Formula	Space group	System	Method	Remark	Result
ScMn4Al8	I4/mmm	neutral Mn vacancy, 26-atom cell, from the pure elements	DFT-r2SCAN	doubtful: a missing or small moment may come from starting with too little spin, or none	formation energy 1.6 eV
Rb5Co2O4	P-1	Ni substituting for Co (3-fold site), 1 in 8	DFT-r2SCAN	-	calculated widest gap near the Fermi level 0.584 eV; calculated gap between filled and empty levels 0.032 eV
HfZr5N6	P-62m	-	DFT-PBEsol	-	volume 13 Å³ per atom
Cd2OS	Cm	(010) surface, 3.9 Å film	DFT-r2SCAN	-	calculated smallest direct gap 2.263 eV
Cs3RbC4O4	Amm2	-	MACE-MPA-0 (machine-learned potential)	doubtful: the cell and its end members may not have kept one structure	energy of mixing from CsCO and RbCO in the I4/mmm structure 5.629 meV/atom
V6Mo	R-3	(11-20) surface, 16.7 Å film	DFT-r2SCAN	-	work function 4.2 eV
ZnInGa (001) surface	C2/m	6.0 Å film	DFT-HSE06	-	work function 4.2 eV
Mo2CuAl3	P63/mmc	-	DFT-HSE06	-	density of states within about 0.4 eV of the Fermi level 0.344 states/eV per atom